Relaxed structures from a DFT study of SiHCl3 adsorbed on Si-terminated tetragonal MoSi2(112) precovered with 4.0 PF3 per nm²

They can include metastable forms and reference structures, such as a clean host or a free molecule. Learned potentials proposed many of the starting structures, and made any amorphous part.

A slab (Cl3F15HMo24P5Si61), relaxed in rev-vdW-DF2 with the first 48 atoms held:
109
Lattice="12.8556 0 0 -3.222 9.6417 0 0 0 30" pbc="T T F"
Si 3.178 3.18 6
Si 9.606 3.18 6
Si -0.039 6.394 6
Si 6.389 6.394 6
Si 3.172 9.608 6
Si 9.6 9.608 6
Si 5.609 2.397 6.673
Si 12.036 2.397 6.673
Si 2.392 5.611 6.673
Si 8.82 5.611 6.673
Si -0.825 8.825 6.673
Si 5.603 8.825 6.673
Mo 1.581 1.583 7.321
Mo 8.009 1.583 7.321
Mo 4.793 4.797 7.321
Mo 11.22 4.797 7.321
Mo 1.576 8.011 7.321
Mo 8.004 8.011 7.321
Si 3.982 0.769 7.968
Si 10.41 0.769 7.968
Si 0.765 3.983 7.968
Si 7.193 3.983 7.968
Si 3.977 7.197 7.968
Si 10.404 7.197 7.968
Si 3.196 3.199 8.641
Si 9.624 3.199 8.641
Si -0.02 6.413 8.641
Si 6.407 6.413 8.641
Si 3.191 9.627 8.641
Si 9.619 9.627 8.641
Mo 5.597 2.385 9.289
Mo 12.024 2.385 9.289
Mo 2.38 5.599 9.289
Mo 8.808 5.599 9.289
Mo -0.836 8.813 9.289
Mo 5.591 8.813 9.289
Si 1.57 1.571 9.937
Si 7.997 1.571 9.937
Si 4.781 4.785 9.937
Si 11.209 4.785 9.937
Si 1.564 7.999 9.937
Si 7.992 7.999 9.937
Si 4 0.787 10.609
Si 10.428 0.787 10.609
Si 0.784 4.001 10.609
Si 7.212 4.001 10.609
Si 3.995 7.215 10.609
Si 10.423 7.215 10.609
Mo 3.182 3.206 11.343
Mo 9.621 3.183 11.269
Mo -0.024 6.394 11.294
Mo 6.373 6.404 11.308
Mo 3.201 9.59 11.323
Mo 9.604 9.618 11.272
Si 2.319 5.642 11.8
Si 8.823 5.605 11.848
Si -0.833 8.831 11.83
Si 5.614 2.38 11.851
Si 12.044 2.394 11.924
Si 5.596 8.843 11.866
Si 4.918 4.758 12.6
Si 8.074 7.99 12.634
Si 1.532 1.54 12.716
Si 8.066 1.575 12.662
Si 11.229 4.761 12.702
Si 1.595 7.986 12.695
Mo 10.456 0.803 13.125
Mo 4.021 0.766 13.164
Mo 7.256 3.997 13.18
Mo 10.437 7.225 13.162
Mo 0.796 4.024 13.271
Mo 4.055 7.289 13.37
Si 9.656 3.112 13.864
Si -0.052 6.344 13.874
Si 6.486 6.277 13.896
Si -3.199 9.569 13.882
Si 3.127 9.601 13.873
Si 3.158 2.908 13.97
Si 2.938 5.178 14.048
Si 9.168 5.438 14.32
Si -0.539 8.644 14.349
Si 6.227 8.607 14.316
Si 5.948 2.224 14.393
Si 12.063 2.166 14.542
P 0.57 3.795 15.706
P 3.815 7.38 15.713
F 1.588 4.894 16.41
F 2.382 7.532 16.366
F -0.66 4.366 16.557
F 4.315 6.168 16.615
F 4.495 8.514 16.621
P 5.338 1.829 16.662
F 1.159 2.656 16.67
P -1.026 8.271 16.708
F 4.648 0.478 17.087
F -2.335 7.472 17.069
Cl 9.403 2.569 17.227
F 4.327 2.857 17.277
F 7.214 7.015 17.337
P 7.956 5.604 17.379
F -1.294 9.58 17.527
F 6.675 4.714 17.711
F -0.027 7.549 17.676
F 6.446 1.861 17.773
Cl 11.635 0.257 18.019
Si 10.45 1.73 18.782
F 8.528 5.716 18.861
Cl 11.587 3.16 19.686
H 9.495 1.157 19.75

A slab (Cl3F15HMo24P5Si61), relaxed in rev-vdW-DF2 with the first 48 atoms held:
109
Lattice="12.8556 0 0 -3.222 9.6417 0 0 0 30" pbc="T T F"
Si 3.178 3.18 6
Si 9.606 3.18 6
Si -0.039 6.394 6
Si 6.389 6.394 6
Si 3.172 9.608 6
Si 9.6 9.608 6
Si 5.609 2.397 6.673
Si 12.036 2.397 6.673
Si 2.392 5.611 6.673
Si 8.82 5.611 6.673
Si -0.825 8.825 6.673
Si 5.603 8.825 6.673
Mo 1.581 1.583 7.321
Mo 8.009 1.583 7.321
Mo 4.793 4.797 7.321
Mo 11.22 4.797 7.321
Mo 1.576 8.011 7.321
Mo 8.004 8.011 7.321
Si 3.982 0.769 7.968
Si 10.41 0.769 7.968
Si 0.765 3.983 7.968
Si 7.193 3.983 7.968
Si 3.977 7.197 7.968
Si 10.404 7.197 7.968
Si 3.196 3.199 8.641
Si 9.624 3.199 8.641
Si -0.02 6.413 8.641
Si 6.407 6.413 8.641
Si 3.191 9.627 8.641
Si 9.619 9.627 8.641
Mo 5.597 2.385 9.289
Mo 12.024 2.385 9.289
Mo 2.38 5.599 9.289
Mo 8.808 5.599 9.289
Mo -0.836 8.813 9.289
Mo 5.591 8.813 9.289
Si 1.57 1.571 9.937
Si 7.997 1.571 9.937
Si 4.781 4.785 9.937
Si 11.209 4.785 9.937
Si 1.564 7.999 9.937
Si 7.992 7.999 9.937
Si 4 0.787 10.609
Si 10.428 0.787 10.609
Si 0.784 4.001 10.609
Si 7.212 4.001 10.609
Si 3.995 7.215 10.609
Si 10.423 7.215 10.609
Mo 3.162 3.191 11.312
Mo 9.623 3.176 11.297
Mo -0.01 6.376 11.322
Mo 6.391 6.402 11.268
Mo 3.194 9.614 11.286
Mo 9.6 9.634 11.348
Si 5.613 2.39 11.846
Si 11.964 2.427 11.798
Si 8.809 5.614 11.833
Si -0.822 8.807 11.846
Si 2.38 5.632 11.857
Si 5.614 8.814 11.934
Si 1.704 1.544 12.599
Si 4.872 4.774 12.616
Si 8.032 1.559 12.659
Si 11.243 4.773 12.692
Si 1.628 7.999 12.662
Si 7.955 7.962 12.72
Mo 4.027 7.232 13.129
Mo 4.039 0.783 13.172
Mo 7.229 3.999 13.17
Mo 10.439 7.186 13.156
Mo 10.434 0.808 13.28
Mo 0.841 4.068 13.361
Si 3.283 3.049 13.905
Si 9.582 3.119 13.877
Si 6.447 6.324 13.872
Si -0.089 6.383 13.883
Si 3.193 9.515 13.88
Si -0.28 1.96 14.043
Si 9.587 9.328 13.978
Si 3.025 5.373 14.278
Si 5.977 2.171 14.367
Si 9.132 5.409 14.356
Si -0.497 8.66 14.37
Si 5.699 8.515 14.57
P 10.209 0.593 15.708
P 0.658 4.12 15.704
F 11.156 1.762 16.405
F -0.741 4.372 16.403
F 8.952 1.091 16.565
F 1.099 2.873 16.589
F 1.446 5.194 16.6
P 5.407 1.563 16.669
P 8.754 5.134 16.689
P -1.069 8.413 16.685
F 7.658 9.143 16.67
H 3.127 7.513 16.891
F 5.077 0.045 16.982
F 4.098 2.218 17.245
F 7.912 3.908 17.18
F -2.437 7.805 17.171
F 7.935 6.31 17.316
F 2.091 0.14 17.446
Cl 4.886 5.288 17.354
F -0.097 7.618 17.63
F 9.926 5.064 17.726
F 6.365 1.831 17.885
Si 3.86 6.937 18.033
Cl 5.183 8.287 18.8
Cl 2.571 6.356 19.509

A slab (Cl3F15HMo24P5Si61), relaxed in rev-vdW-DF2 with the first 48 atoms held:
109
Lattice="12.8556 0 0 -3.222 9.6417 0 0 0 30" pbc="T T F"
Si 3.178 3.18 6
Si 9.606 3.18 6
Si -0.039 6.394 6
Si 6.389 6.394 6
Si 3.172 9.608 6
Si 9.6 9.608 6
Si 5.609 2.397 6.673
Si 12.036 2.397 6.673
Si 2.392 5.611 6.673
Si 8.82 5.611 6.673
Si -0.825 8.825 6.673
Si 5.603 8.825 6.673
Mo 1.581 1.583 7.321
Mo 8.009 1.583 7.321
Mo 4.793 4.797 7.321
Mo 11.22 4.797 7.321
Mo 1.576 8.011 7.321
Mo 8.004 8.011 7.321
Si 3.982 0.769 7.968
Si 10.41 0.769 7.968
Si 0.765 3.983 7.968
Si 7.193 3.983 7.968
Si 3.977 7.197 7.968
Si 10.404 7.197 7.968
Si 3.196 3.199 8.641
Si 9.624 3.199 8.641
Si -0.02 6.413 8.641
Si 6.407 6.413 8.641
Si 3.191 9.627 8.641
Si 9.619 9.627 8.641
Mo 5.597 2.385 9.289
Mo 12.024 2.385 9.289
Mo 2.38 5.599 9.289
Mo 8.808 5.599 9.289
Mo -0.836 8.813 9.289
Mo 5.591 8.813 9.289
Si 1.57 1.571 9.937
Si 7.997 1.571 9.937
Si 4.781 4.785 9.937
Si 11.209 4.785 9.937
Si 1.564 7.999 9.937
Si 7.992 7.999 9.937
Si 4 0.787 10.609
Si 10.428 0.787 10.609
Si 0.784 4.001 10.609
Si 7.212 4.001 10.609
Si 3.995 7.215 10.609
Si 10.423 7.215 10.609
Mo 3.162 3.192 11.31
Mo 9.621 3.177 11.298
Mo -0.01 6.373 11.318
Mo 6.392 6.404 11.273
Mo 3.196 9.613 11.293
Mo 9.598 9.633 11.343
Si 5.609 2.394 11.833
Si 11.961 2.43 11.796
Si 8.813 5.615 11.828
Si -0.815 8.803 11.833
Si 2.382 5.63 11.862
Si 5.61 8.815 11.934
Si 1.704 1.542 12.595
Si 4.866 4.775 12.63
Si 8.034 1.556 12.668
Si 11.243 4.771 12.704
Si 1.619 7.999 12.675
Si 7.961 7.971 12.705
Mo 4.024 7.23 13.14
Mo 4.034 0.775 13.166
Mo 7.225 4.001 13.161
Mo 10.449 7.196 13.161
Mo 10.434 0.805 13.28
Mo 0.841 4.065 13.365
Si 3.28 3.05 13.898
Si 9.588 3.13 13.885
Si 6.456 6.337 13.873
Si -0.077 6.389 13.877
Si 3.181 9.518 13.903
Si -0.278 1.954 14.034
Si 9.587 9.33 13.982
Si 5.975 2.182 14.325
Si 3.009 5.38 14.301
Si 9.1 5.437 14.338
Si -0.552 8.68 14.36
Si 5.663 8.547 14.568
P 10.253 0.55 15.708
P 0.623 4.096 15.712
F 11.27 1.649 16.41
F -0.799 4.256 16.391
F 9.038 1.095 16.594
F 1.125 2.858 16.581
F 1.344 5.193 16.628
P -0.43 8.196 16.634
F 7.665 9.042 16.635
P 5.46 2.234 16.71
P 8.636 5.325 16.698
F 4.688 3.565 17.035
F 1.052 8.145 17.148
F 7.141 5.255 17.174
F -0.998 6.907 17.33
F 9.097 6.574 17.521
H 3.866 9.194 17.474
F 4.599 1.244 17.588
F 9.253 4.174 17.562
F -1.014 9.28 17.609
F 6.69 2.414 17.674
Cl 4.082 6.394 18.094
Si 4.119 8.356 18.663
Cl 5.94 8.797 19.471
Cl 2.667 8.695 20.066

A slab (Cl3F15HMo24P5Si61), relaxed in rev-vdW-DF2 with the first 48 atoms held:
109
Lattice="12.8556 0 0 -3.222 9.6417 0 0 0 30" pbc="T T F"
Si 3.178 3.18 6
Si 9.606 3.18 6
Si -0.039 6.394 6
Si 6.389 6.394 6
Si 3.172 9.608 6
Si 9.6 9.608 6
Si 5.609 2.397 6.673
Si 12.036 2.397 6.673
Si 2.392 5.611 6.673
Si 8.82 5.611 6.673
Si -0.825 8.825 6.673
Si 5.603 8.825 6.673
Mo 1.581 1.583 7.321
Mo 8.009 1.583 7.321
Mo 4.793 4.797 7.321
Mo 11.22 4.797 7.321
Mo 1.576 8.011 7.321
Mo 8.004 8.011 7.321
Si 3.982 0.769 7.968
Si 10.41 0.769 7.968
Si 0.765 3.983 7.968
Si 7.193 3.983 7.968
Si 3.977 7.197 7.968
Si 10.404 7.197 7.968
Si 3.196 3.199 8.641
Si 9.624 3.199 8.641
Si -0.02 6.413 8.641
Si 6.407 6.413 8.641
Si 3.191 9.627 8.641
Si 9.619 9.627 8.641
Mo 5.597 2.385 9.289
Mo 12.024 2.385 9.289
Mo 2.38 5.599 9.289
Mo 8.808 5.599 9.289
Mo -0.836 8.813 9.289
Mo 5.591 8.813 9.289
Si 1.57 1.571 9.937
Si 7.997 1.571 9.937
Si 4.781 4.785 9.937
Si 11.209 4.785 9.937
Si 1.564 7.999 9.937
Si 7.992 7.999 9.937
Si 4 0.787 10.609
Si 10.428 0.787 10.609
Si 0.784 4.001 10.609
Si 7.212 4.001 10.609
Si 3.995 7.215 10.609
Si 10.423 7.215 10.609
Mo 3.177 3.204 11.344
Mo 9.628 3.186 11.292
Mo -0.022 6.392 11.296
Mo 6.373 6.406 11.314
Mo 3.202 9.588 11.321
Mo 9.602 9.618 11.272
Si 5.612 2.377 11.84
Si 2.32 5.639 11.801
Si 8.821 5.606 11.838
Si -0.832 8.83 11.832
Si 12.045 2.39 11.924
Si 5.593 8.845 11.857
Si 4.91 4.755 12.601
Si 8.081 7.99 12.621
Si 1.534 1.539 12.717
Si 8.058 1.571 12.663
Si 11.244 4.768 12.663
Si 1.6 7.986 12.697
Mo 10.458 0.804 13.136
Mo 4.022 0.765 13.164
Mo 7.244 3.987 13.161
Mo 10.439 7.216 13.161
Mo 0.791 4.027 13.271
Mo 4.057 7.28 13.367
Si 9.612 3.088 13.906
Si -0.063 6.334 13.88
Si 6.495 6.259 13.902
Si 9.662 9.542 13.879
Si 3.13 9.595 13.88
Si 3.158 2.904 13.984
Si 2.926 5.173 14.052
Si 9.196 5.395 14.336
Si -0.517 8.628 14.348
Si 6.224 8.592 14.285
Si 5.917 2.235 14.367
Si 12.136 2.117 14.528
P 0.529 3.779 15.707
P 3.872 7.318 15.713
F 1.49 4.933 16.413
F 2.463 7.485 16.41
F -0.731 4.308 16.547
F 4.383 6.083 16.585
F 4.603 8.421 16.62
P 5.645 1.784 16.657
F 1.179 2.682 16.684
P 8.448 5.36 16.684
P -0.935 8.367 16.708
F -2.201 7.542 17.138
F 4.929 0.491 17.2
F 7.226 4.509 17.212
F 7.966 6.779 17.16
F 1.97 0.081 17.426
Cl 10.395 0.825 17.448
F 6.961 1.714 17.512
F 4.856 2.867 17.476
F 0.1 7.766 17.72
F 9.474 5.027 17.83
Si 11.006 0.991 19.393
Cl -0.822 2.736 19.644
Cl 8.997 9.046 19.848
H 9.829 0.973 20.284

A slab (Cl3F15HMo24P5Si61), relaxed in rev-vdW-DF2 with the first 48 atoms held:
109
Lattice="12.8556 0 0 -3.222 9.6417 0 0 0 30" pbc="T T F"
Si 3.178 3.18 6
Si 9.606 3.18 6
Si -0.039 6.394 6
Si 6.389 6.394 6
Si 3.172 9.608 6
Si 9.6 9.608 6
Si 5.609 2.397 6.673
Si 12.036 2.397 6.673
Si 2.392 5.611 6.673
Si 8.82 5.611 6.673
Si -0.825 8.825 6.673
Si 5.603 8.825 6.673
Mo 1.581 1.583 7.321
Mo 8.009 1.583 7.321
Mo 4.793 4.797 7.321
Mo 11.22 4.797 7.321
Mo 1.576 8.011 7.321
Mo 8.004 8.011 7.321
Si 3.982 0.769 7.968
Si 10.41 0.769 7.968
Si 0.765 3.983 7.968
Si 7.193 3.983 7.968
Si 3.977 7.197 7.968
Si 10.404 7.197 7.968
Si 3.196 3.199 8.641
Si 9.624 3.199 8.641
Si -0.02 6.413 8.641
Si 6.407 6.413 8.641
Si 3.191 9.627 8.641
Si 9.619 9.627 8.641
Mo 5.597 2.385 9.289
Mo 12.024 2.385 9.289
Mo 2.38 5.599 9.289
Mo 8.808 5.599 9.289
Mo -0.836 8.813 9.289
Mo 5.591 8.813 9.289
Si 1.57 1.571 9.937
Si 7.997 1.571 9.937
Si 4.781 4.785 9.937
Si 11.209 4.785 9.937
Si 1.564 7.999 9.937
Si 7.992 7.999 9.937
Si 4 0.787 10.609
Si 10.428 0.787 10.609
Si 0.784 4.001 10.609
Si 7.212 4.001 10.609
Si 3.995 7.215 10.609
Si 10.423 7.215 10.609
Mo 3.161 3.192 11.313
Mo 9.621 3.179 11.299
Mo -0.011 6.373 11.319
Mo 6.392 6.403 11.272
Mo 3.196 9.613 11.293
Mo 9.599 9.632 11.341
Si 5.61 2.392 11.835
Si 11.963 2.425 11.799
Si 8.812 5.616 11.828
Si -0.816 8.805 11.834
Si 2.381 5.632 11.856
Si 5.611 8.818 11.921
Si 1.698 1.542 12.602
Si 4.868 4.773 12.625
Si 8.032 1.553 12.673
Si 11.245 4.772 12.7
Si 1.62 8 12.678
Si 7.961 7.97 12.708
Mo 4.025 7.229 13.135
Mo 4.032 0.774 13.164
Mo 7.227 4 13.164
Mo -2.406 7.198 13.164
Mo 10.436 0.808 13.273
Mo 0.841 4.065 13.369
Si 3.28 3.044 13.904
Si 9.586 3.122 13.89
Si 6.455 6.326 13.872
Si -0.074 6.388 13.877
Si 3.185 9.517 13.906
Si 9.588 9.338 13.979
Si -0.292 1.962 14.05
Si 5.972 2.182 14.328
Si 3.007 5.375 14.284
Si 9.116 5.426 14.336
Si -0.546 8.676 14.36
Si 5.698 8.541 14.522
P 10.212 0.492 15.71
P 0.634 4.096 15.717
F 11.198 1.62 16.426
F -0.784 4.269 16.406
F 8.987 0.991 16.62
F 1.127 2.855 16.587
F 1.372 5.188 16.628
P -0.391 8.249 16.65
F 7.674 8.997 16.633
P 5.468 2.312 16.743
P 8.686 5.322 16.705
F 4.775 3.695 17.032
F 7.199 5.342 17.217
F 1.09 8.297 17.161
F -0.887 6.956 17.391
Cl 4.167 7.036 17.41
F 9.23 6.549 17.515
F 9.256 4.145 17.566
F -1.032 9.335 17.586
F 4.58 1.404 17.682
F 6.733 2.464 17.665
H 6.248 8.487 18.823
Si 4.96 7.833 19.12
Cl 3.644 9.205 19.878
Cl 5.255 6.331 20.479

A slab (Cl3F15HMo24P5Si61), relaxed in rev-vdW-DF2 with the first 48 atoms held:
109
Lattice="12.8556 0 0 -3.222 9.6417 0 0 0 30" pbc="T T F"
Si 3.178 3.18 6
Si 9.606 3.18 6
Si -0.039 6.394 6
Si 6.389 6.394 6
Si 3.172 9.608 6
Si 9.6 9.608 6
Si 5.609 2.397 6.672
Si 12.036 2.397 6.672
Si 2.392 5.611 6.672
Si 8.82 5.611 6.672
Si -0.825 8.824 6.672
Si 5.603 8.824 6.672
Mo 1.581 1.583 7.32
Mo 8.009 1.583 7.32
Mo 4.793 4.797 7.32
Mo 11.22 4.797 7.32
Mo 1.576 8.01 7.32
Mo 8.004 8.01 7.32
Si 3.982 0.769 7.968
Si 10.41 0.769 7.968
Si 0.765 3.983 7.968
Si 7.193 3.983 7.968
Si 3.977 7.197 7.968
Si 10.404 7.197 7.968
Si 3.196 3.199 8.641
Si 9.624 3.199 8.641
Si -0.02 6.413 8.641
Si 6.407 6.413 8.641
Si 3.191 9.627 8.641
Si 9.619 9.627 8.641
Mo 5.597 2.385 9.289
Mo 12.024 2.385 9.289
Mo 2.38 5.599 9.289
Mo 8.808 5.599 9.289
Mo -0.836 8.813 9.289
Mo 5.591 8.813 9.289
Si 1.57 1.571 9.937
Si 7.997 1.571 9.937
Si 4.781 4.785 9.937
Si 11.209 4.785 9.937
Si 1.564 7.999 9.937
Si 7.992 7.999 9.937
Si 4 0.787 10.609
Si 10.428 0.787 10.609
Si 0.784 4.001 10.609
Si 7.212 4.001 10.609
Si 3.995 7.215 10.609
Si 10.423 7.215 10.609
Mo 3.161 3.192 11.312
Mo 9.621 3.179 11.299
Mo -0.01 6.372 11.316
Mo 6.392 6.404 11.272
Mo 3.196 9.613 11.291
Mo 9.598 9.633 11.345
Si 5.61 2.393 11.833
Si 11.962 2.428 11.798
Si 8.813 5.617 11.826
Si -0.814 8.804 11.832
Si 2.382 5.632 11.859
Si 5.609 8.817 11.927
Si 1.7 1.541 12.6
Si 4.867 4.773 12.626
Si 8.032 1.553 12.674
Si 11.247 4.774 12.7
Si 1.618 7.999 12.683
Si 7.962 7.972 12.706
Mo 4.025 7.229 13.14
Mo 4.034 0.774 13.163
Mo 7.227 4.002 13.164
Mo -2.403 7.2 13.164
Mo 10.433 0.808 13.278
Mo 0.842 4.064 13.364
Si 3.279 3.045 13.903
Si 9.587 3.126 13.887
Si 6.458 6.329 13.868
Si -0.069 6.389 13.875
Si 3.19 9.52 13.899
Si -0.286 1.956 14.043
Si 9.579 9.332 13.991
Si 5.972 2.184 14.32
Si 3.012 5.375 14.294
Si 9.115 5.43 14.332
Si -0.555 8.681 14.355
Si 5.691 8.534 14.544
P 10.195 0.536 15.715
P 0.624 4.095 15.71
F 11.16 1.684 16.422
F -0.796 4.306 16.38
F 8.946 1.044 16.576
F 1.078 2.843 16.585
F 1.383 5.166 16.631
P -0.256 8.239 16.631
P 8.716 5.397 16.695
F 7.637 9.063 16.667
P 5.521 2.324 16.78
F 4.767 3.682 17.043
F 1.26 8.264 17.038
F 7.242 5.487 17.231
F -0.736 6.983 17.448
F 9.331 6.62 17.455
F 6.817 2.593 17.633
F 9.261 4.221 17.57
F -0.796 9.365 17.587
F 4.74 1.416 17.813
Cl -0.022 0.839 19.322
Cl -0.829 4.059 19.709
Cl 9.647 1.713 19.829
Si 11.592 2.143 20.283
H 11.788 2.024 21.741

A slab (F15Mo24P5Si60), relaxed in rev-vdW-DF2 with the first 48 atoms held:
104
Lattice="12.8556 0 0 -3.222 9.6417 0 0 0 30" pbc="T T F"
Si 3.178 3.18 6
Si 9.606 3.18 6
Si -0.039 6.394 6
Si 6.389 6.394 6
Si 3.172 9.608 6
Si 9.6 9.608 6
Si 5.609 2.397 6.673
Si 12.036 2.397 6.673
Si 2.392 5.611 6.673
Si 8.82 5.611 6.673
Si -0.825 8.825 6.673
Si 5.603 8.825 6.673
Mo 1.581 1.583 7.321
Mo 8.009 1.583 7.321
Mo 4.793 4.797 7.321
Mo 11.22 4.797 7.321
Mo 1.576 8.011 7.321
Mo 8.004 8.011 7.321
Si 3.982 0.769 7.968
Si 10.41 0.769 7.968
Si 0.765 3.983 7.968
Si 7.193 3.983 7.968
Si 3.977 7.197 7.968
Si 10.404 7.197 7.968
Si 3.196 3.199 8.641
Si 9.624 3.199 8.641
Si -0.02 6.413 8.641
Si 6.407 6.413 8.641
Si 3.191 9.627 8.641
Si 9.619 9.627 8.641
Mo 5.597 2.385 9.289
Mo 12.024 2.385 9.289
Mo 2.38 5.599 9.289
Mo 8.808 5.599 9.289
Mo -0.836 8.813 9.289
Mo 5.591 8.813 9.289
Si 1.57 1.571 9.937
Si 7.997 1.571 9.937
Si 4.781 4.785 9.937
Si 11.209 4.785 9.937
Si 1.564 7.999 9.937
Si 7.992 7.999 9.937
Si 4 0.787 10.609
Si 10.428 0.787 10.609
Si 0.784 4.001 10.609
Si 7.212 4.001 10.609
Si 3.995 7.215 10.609
Si 10.423 7.215 10.609
Mo 3.16 3.193 11.311
Mo 9.624 3.177 11.298
Mo -0.009 6.377 11.322
Mo 6.39 6.402 11.267
Mo 3.195 9.612 11.287
Mo 9.601 9.634 11.344
Si 5.613 2.39 11.845
Si 11.965 2.425 11.8
Si 8.808 5.615 11.832
Si -0.822 8.808 11.845
Si 2.381 5.631 11.864
Si 5.614 8.815 11.927
Si 1.699 1.547 12.603
Si 4.868 4.771 12.615
Si 8.033 1.558 12.661
Si 11.245 4.775 12.687
Si 1.628 7.999 12.665
Si 7.955 7.963 12.72
Mo 4.027 7.231 13.138
Mo 4.038 0.786 13.171
Mo 7.229 3.998 13.168
Mo 10.437 7.188 13.154
Mo 10.438 0.81 13.276
Mo 0.84 4.073 13.369
Si 3.278 3.051 13.905
Si 9.582 3.116 13.881
Si 6.449 6.317 13.864
Si -0.091 6.389 13.883
Si 3.19 9.514 13.88
Si 9.594 9.34 13.968
Si -0.291 1.973 14.057
Si 3.031 5.372 14.299
Si 5.981 2.168 14.364
Si 9.137 5.407 14.351
Si -0.502 8.666 14.368
Si 5.723 8.514 14.543
P 10.207 0.544 15.709
P 0.644 4.143 15.716
F 11.161 1.713 16.41
F -0.765 4.375 16.404
F 8.959 1.035 16.584
F 1.091 2.897 16.602
F 1.415 5.222 16.614
P 5.463 1.57 16.668
P 8.706 5.121 16.663
P -1.101 8.466 16.687
F 7.668 9.09 16.664
F 5.031 0.083 16.986
F 8.051 3.79 17.167
F -2.503 7.94 17.166
F 4.231 2.341 17.276
F 7.694 6.161 17.257
F 2.125 0.207 17.428
F 9.855 5.251 17.721
F -0.18 7.635 17.651
F 6.467 1.763 17.861
